Simulation summary

HISS run on Ga replacing Al near the interface of an amorphous Al2O3 layer on amorphous InGa3Zn2O8, 0.8 Å into the amorphous Al2O3 from interface 1, at a site bonded to 6 O (remark: one site in one model; shallow levels aren't counted) finished: stable charge across the gap of amorphous InGa3Zn2O8 = 0.00 e